DFT results

According to sX-LDA, In2Ga2P3Sb (space group Cmm2, orthorhombic) has an orientationally averaged effective hole mass (harmonic average) of 0.121 m_e.